Crystal; Symmetry; Method; Remark; Result
Hf4Rh5Ir; C2/m; r²SCAN; -; mean interband ε2 from 800 to 2500 nm 39
La2CoGaC; P4/mmm, #123; r²SCAN; -; "plasma frequency 2.57 eV; rms Fermi velocity 3.66 ×10⁵ m/s; resistivity times mean free path 30.6 ×10⁻¹⁶ Ω m²; lowest plasma frequency 2.33 eV; highest plasma frequency 2.68 eV; resistivity times mean free path along best axis 29.7 ×10⁻¹⁶ Ω m²"
WAl5; R-3c; r²SCAN; -; states at the Fermi level 0.24 per eV per atom
Ce2Ni4GeSi3; P-4m2, #115; r²SCAN; -; formation energy -0.8 eV per atom
BaSrAg5Al5; Amm2, #38; r²SCAN; metallic, and in good metals electrons carry most of the heat; "bulk over shear modulus 1.88; longitudinal sound speed 4.34 km/s; transverse sound speed 2.42 km/s; mean sound speed 2.69 km/s; Debye temperature 287 K; minimum lattice thermal conductivity 0.66 W/(m K)"
CsNaBaBr4; P2_1/m, #11; r²SCAN+rVV10; -; formation energy -2.1 eV per atom
GdYbCd2; Fm-3m; r²SCAN; -; "plasma frequency 2.78 eV; rms Fermi velocity 3.19 ×10⁵ m/s; resistivity times mean free path 22.7 ×10⁻¹⁶ Ω m²"
double perovskite Nd2MgIrO6; -; r²SCAN; -; "mean Bader basin volume (Nd) 15.8 Å³; mean Bader basin volume (Mg) 4.4 Å³; mean Bader basin volume (Ir) 11.9 Å³; mean Bader basin volume (O) 12.3 Å³"
NaLiZnH4; Cmcm, #63; HSE06; -; "computed least direct gap 4.70 eV; computed band gap with spin-orbit coupling 4.70 eV"
Fe2Ni6Pt; C2/m, #12; r²SCAN; -; states at the Fermi level 0.84 per eV per atom
LaHfCu; P4/nmm, #129; r²SCAN; -; "mean Bader basin volume (La) 30.1 Å³; mean Bader basin volume (Hf) 17.8 Å³; mean Bader basin volume (Cu) 20.9 Å³"
Hf4RhIr3; I4/mmm; r²SCAN; -; "states at the Fermi level per eV per atom of its element (Hf 5d) 0.53; states at the Fermi level per eV per atom of its element (Rh 4d) 0.72; states at the Fermi level per eV per atom of its element (Ir 5d) 0.44"
BaRh12Si6; R-3m, #166; r²SCAN; -; "reflectance (450 nm) 48 %; reflectance (550 nm) 51 %; reflectance (633 nm) 51 %; reflectance (650 nm) 51 %"
C8H9NO2S; P-1, #2; r²SCAN+rVV10; -; "hole mass (at 17° from [1−11]) 5.6 m_e; hole mass (at 26° from a) 14 m_e; hole mass (at 7° from [1−1−1]) 40 m_e"
Ba7SrAu3; P3m1, #156; r²SCAN+rVV10; -; "nearest neighbours (Sr–Au) 3.14 Å; nearest neighbours (Ba–Au) 3.23 Å"
CoFe3Sb2(PO4)6; R3, #146; r²SCAN+U; -; magnetic moment 0.0 μB per atom
WPd4Au; Pmmm, #47; r²SCAN; -; "interband ε2 (0.5 eV) 56; interband ε2 (0.75 eV) 46; interband ε2 (1 eV) 47; interband ε2 (1.25 eV) 44; interband ε2 (1.5 eV) 42; interband ε2 (2 eV) 31"
YCr2C2; Fddd, #70; r²SCAN; -; magnetic moment 0.0 μB per atom
EuPd2As2; I4/mmm, #139; r²SCAN; -; resistivity times mean free path along worst axis 18.5 ×10⁻¹⁶ Ω m²
Ca10Bi4O3; I4/mmm, #139; r²SCAN+rVV10; -; "unscreened plasma energy of free electrons 2.12 eV; least unscreened plasma energy over polarisations 0.70 eV; lowest plasmon 8.69 eV; sunlight absorbed by an opaque piece 69 %; daylight through a 10 nm film 75 %; width of hyperbolic range 0.00 eV"
Dy4Ni2InGe4; C2/m, #12; r²SCAN; -; "states at the Fermi level per eV per atom of its element (Dy 5d) 0.35; states at the Fermi level per eV per atom of its element (Ni 3d) 0.39; states at the Fermi level per eV per atom of its element (In 5s) 0.013; states at the Fermi level per eV per atom of its element (In 5p) 0.16; states at the Fermi level per eV per atom of its element (Ge 4s) 0.012; states at the Fermi level per eV per atom of its element (Ge 4p) 0.16"
Pd5SnSb; P4/mmm, #123; r²SCAN; -; "absorption of a small sphere in water (400 to 700 nm) 20 μm²/μm³; absorption of a small sphere in water (700 to 1350 nm) 4.2 μm²/μm³"
Tl5InO4; C2/m, #12; r²SCAN+rVV10; -; "mean Bader charge (Tl) 0.61 e; mean Bader charge (In) 1.89 e; mean Bader charge (O) -1.23 e"
C2H8ClNS; P2_1/c, #14; r²SCAN+rVV10; -; "field gradient Vzz (N) 2.08 ×10²¹ V/m²; field gradient's asymmetry (N) 0.29; quadrupole coupling size (N) 1.03 MHz; highest NQR line (N) 0.843 MHz; field gradient Vzz (S) -23.2 ×10²¹ V/m²; field gradient's asymmetry (S) 0.71"
Hf4Se; I-42d; r²SCAN; -; "absorption of a small sphere in water (400 to 700 nm) 13 μm²/μm³; absorption of a small sphere in water (700 to 1350 nm) 4.0 μm²/μm³"
Ba3Si2As4; C2/c, #15; r²SCAN+rVV10 shifted to the HSE06 gap; -; "refractive index at 589 nm (at 11° from a) 3.44; refractive index at 589 nm (along b) 3.52; refractive index at 589 nm (at 44° from c) 3.58"
K3U2VTe6; C2/m, #12; r²SCAN+rVV10; -; "site moments (U) 2.53 μB; site moments (V) 2.63 μB"
YPd2Zn3; P6/mmm, #191; r²SCAN; -; volume 17 Å³ per atom
CaYIn4; Pmmm, #47; r²SCAN; -; formation energy -0.5 eV per atom
LaMg6In2; P4/mmm; r²SCAN; -; "absorption of a small sphere in water (400 to 700 nm) 11 μm²/μm³; absorption of a small sphere in water (700 to 1350 nm) 3.2 μm²/μm³"
Li6FeV3(PO4)6; P1, #1; r²SCAN+U; -; "electrons per atom (filled shells, Fe 3d) 5.6; band centre from the valence band top (filled shells, Fe 3d) -7.40 eV; electrons per atom (filled shells, V 3d) 3.0; band centre from the valence band top (filled shells, V 3d) -2.38 eV; electrons per atom (filled shells, P 3p) 1.0; band centre from the valence band top (filled shells, P 3p) -6.79 eV"
CoIr2Te6; C2/m, #12; r²SCAN; -; "elastic constant (C11) 203 GPa; elastic constant (C12) 45.0 GPa; elastic constant (C13) 53.5 GPa; elastic constant (C22) 166 GPa; elastic constant (C23) 39.6 GPa; elastic constant (C33) 110 GPa"